r²SCAN+rVV10 on rev-vdW-DF2 geometries run on (0001) face of bare cobalt, ordered monolayer of the sulfonic acid C18H38O3S (R-SO3H → RSO3* + ½ H2, R = octadecyl) (remark: not checked against measurements; a small difference, which magnifies errors) finished: reaction energy per additional molecule as coverage goes from 3.17 to 3.81 nm⁻² (negative if favourable) = -3.1 eV, reaction energy per additional molecule as coverage goes from 3.81 to 4.76 nm⁻² (negative if favourable) = -3.3 eV
rev-vdW-DF2 run on bare W(110), ordered monolayer of the carboxylic acid C12H24O3 (R-COOH → RCOO* + ½ H2, R = 11-hydroxyundecyl) (remark: not checked against measurements; a small difference, which magnifies errors; at one density or more, a carboxylate has bent over, and binds through its carbon too) finished: reaction energy per additional molecule as coverage goes from 3.54 to 4.04 nm⁻² (negative if favourable) = -2.1 eV